GaLiS2 in I-42d; r2SCAN+rVV10; change of the mean refractive index with pressure: 6.17 10⁻³ per GPa; largest stress-optic coefficient: 22.43 per TPa; largest acousto-optic figure of merit for longitudinal sound: 3.00 10⁻¹⁵ s³/kg; largest Brillouin figure n⁷p²/ρv: 153 10⁻⁹ m² s/kg
TiMgNa2S4 in I-4; r2SCAN+rVV10; change of the mean refractive index with pressure: 27.94 10⁻³ per GPa; largest stress-optic coefficient: 94.2 per TPa; largest acousto-optic figure of merit for longitudinal sound: 23.82 10⁻¹⁵ s³/kg; largest Brillouin figure n⁷p²/ρv: 658.9 10⁻⁹ m² s/kg
BaHI in P4/nmm; r2SCAN+rVV10; change of the mean refractive index with pressure: 25.47 10⁻³ per GPa; largest stress-optic coefficient: 9.66 per TPa; largest acousto-optic figure of merit for longitudinal sound: 34.29 10⁻¹⁵ s³/kg; largest Brillouin figure n⁷p²/ρv: 340 10⁻⁹ m² s/kg
FrHBr2 in C2/m; PBEsol; change of the mean refractive index with pressure: 116.38 10⁻³ per GPa; largest stress-optic coefficient: 81.55 per TPa; largest acousto-optic figure of merit for longitudinal sound: 340.58 10⁻¹⁵ s³/kg